Simulation summary

## ZrMnO2Br2 (Pmm2)
vdW-DF-cx results
remark: doubtful
hole effective mass (harmonic mean over directions): 1.662 m_e